We ran HSE on F-decorated O vacancy near the interface of amorphous Al2O3 on amorphous SiO2 (at a depth of 2.6 Å in amorphous Al2O3 from interface 1) (remark: one site in one model; a nearby site is lower; a lower state of another sort isn't counted; a lower structure may be missing; not checked against measurements) and found that its F binding energy relative to interstitial F 5.1 Å into a-Al2O3, positive if bound, EF at the VBM of a-Al2O3 is 2.41 eV and its Eb (positive if bound) vs. interstitial F 5.1 Å into amorphous Al2O3, EF at mid-gap of amorphous Al2O3 is 2.41 eV.